Calculated properties

triclinic Ti₃Se₃S₂Te (space group P1, No. 1)
functional: rVV10
formation enthalpy: -1.13 eV per atom